Simulation summary

Compound  Space group  System  Functional  Remark  Result
double perovskite MoLa₂LiO₆  -  nitrogen dopant on an oxygen site (site 2 of 3), 1 in 24  r²SCAN  -  total spin moment ms of the cell 3 μ_B; maximum spin magnetic moment on a single atom 0.551 μ_B
B8 magnesium telluride  -  tantalum dopant on a magnesium site, 1 in 36  AM05  doubtful: the moment doesn't fit the electron count, so bands are partly filled on this k-mesh  total spin moment ms of the cell 2.503 μ_B; maximum spin magnetic moment on a single atom 1.427 μ_B
Zn₃HgCd₃S₇  No. 160  neutral zinc vacancy (site 1 of 3), 42-atom cell  r²SCAN  doubtful: the moment doesn't fit the electron count, so bands are partly filled on this k-mesh  total spin moment ms of the cell 1.75 μ_B; maximum spin magnetic moment on a single atom 0.288 μ_B
β-nickelous oxalate  -  neutral carbon vacancy, 28-atom cell  DFT-LDA  not the ground state  total spin moment ms of the cell 8 μ_B; maximum spin magnetic moment on a single atom 1.587 μ_B
AlGaBeSe₄  No. 82  neutral aluminum vacancy, 56-atom cell  MS0  -  total spin moment ms of the cell 2.999 μ_B; maximum spin magnetic moment on a single atom 0.382 μ_B
ScNbO4  Pnc2  Mo substituting for Nb, 1 in 4  r²SCAN  -  total spin moment ms of the cell 1 μ_B; maximum spin magnetic moment on a single atom 0.560 μ_B
FrPtF6  R-3m  Co substituting for Pt, 1 in 4  HSE  -  total spin moment ms of the cell 5 μ_B; maximum spin magnetic moment on a single atom 1.686 μ_B
SnZrS₃Se  No. 31  neutral interstitial zirconium, 24-atom cell  DFT-LDA  doubtful  total spin moment ms of the cell 0.428 μ_B; maximum spin magnetic moment on a single atom 0.059 μ_B
Ca3SbBr3  Pm-3m  neutral Br-on-Sb antisite, 28-atom cell  DFT-LDA  -  total spin moment ms of the cell 0.000 μ_B; maximum spin magnetic moment on a single atom 0.000 μ_B
PbC₂N₂S₂  No. 15  neutral nitrogen-on-sulfur antisite defect, 28-atom cell  r²SCAN+rVV10  -  total spin moment ms of the cell 1 μ_B; maximum spin magnetic moment on a single atom 0.271 μ_B
Al₅GaP₆  No. 146  neutral gallium vacancy, 48-atom cell  GGA-PBEsol  doubtful: the moment doesn't fit the electron count, so bands are partly filled on this k-mesh  total spin moment ms of the cell 2.252 μ_B; maximum spin magnetic moment on a single atom 0.258 μ_B
In₅As₃S₃  No. 6  cadmium dopant on an indium site (next to 4 As), 1 in 15  r²SCAN  doubtful  total spin moment ms of the cell 0.497 μ_B; maximum spin magnetic moment on a single atom 0.068 μ_B
MoCa₂N₃  No. 2  carbon dopant on a nitrogen site (site 2 of 3), 1 in 18  r²SCAN  -  total spin moment ms of the cell 1 μ_B; maximum spin magnetic moment on a single atom 0.178 μ_B
Ca2TiO4  Fddd  neutral Ti vacancy, 28-atom cell  SCAN+rVV10  doubtful: the run may have ended in a false, metastable or unconverged electronic or spin state  total spin moment ms of the cell 4 μ_B; maximum spin magnetic moment on a single atom 0.831 μ_B
HgCd₂Mg₃S₆  No. 156  lithium dopant on a mercury site, 1 in 4  r²SCAN+D4  doubtful: the moment doesn't fit the electron count, so bands are partly filled on this k-mesh  total spin moment ms of the cell 0.556 μ_B; maximum spin magnetic moment on a single atom 0.107 μ_B
normal spinel magnesium aluminium oxide  -  yttrium dopant on a magnesium site, 1 in 8  PBEsol+U  doubtful  total spin moment ms of the cell 0.002 μ_B; maximum spin magnetic moment on a single atom 0.000 μ_B
Sr₄N₂HBr  No. 166  neutral strontium vacancy (3-fold site), 32-atom cell  MGGAC  -  total spin moment ms of the cell 1.968 μ_B; maximum spin magnetic moment on a single atom 0.458 μ_B
cubic perovskite TlMnCl3  Pm-3m  Cu substituting for Mn, 1 in 6  r²SCAN  -  total spin moment ms of the cell 4 μ_B; maximum spin magnetic moment on a single atom 4.472 μ_B
Pd₃Co₄Fe₃  No. 156  copper dopant on a palladium site (site 3 of 3), 11.1% Cu  r²SCAN  doubtful: differences from other cells or methods may come from unequal k-meshes, smearings or other settings  total spin moment ms of the cell 50.01 μ_B
LaSrNaF₆  No. 143  oxygen dopant on a fluorine site (next to 8 F, 1 La, 1 Na and 2 Sr), 16.7% O  r²SCAN+D3(BJ)-ATM  -  total spin moment ms of the cell 1 μ_B; maximum spin magnetic moment on a single atom 0.910 μ_B
AlCrTi₄N₂  No. 187  neutral aluminum vacancy, 32-atom cell  HSE  -  total spin moment ms of the cell 15.45 μ_B; maximum spin magnetic moment on a single atom 3.328 μ_B
wolframite nickel tungsten oxide  -  antimony dopant on a tungsten site, 12.5% Sb  GGA-PBEsol  not the ground state  total spin moment ms of the cell 15 μ_B; maximum spin magnetic moment on a single atom 1.497 μ_B
CrRb₂H₅  No. 123  neutral hydrogen vacancy (2-fold site), 32-atom cell  r²SCAN+rVV10  not the ground state  total spin moment ms of the cell 13 μ_B; maximum spin magnetic moment on a single atom 2.571 μ_B
Nb₆Mg₃O₁₁  No. 164  erbium dopant on a niobium site, 1 in 12  HSE  doubtful  total spin moment ms of the cell 2 μ_B; maximum spin magnetic moment on a single atom 2.928 μ_B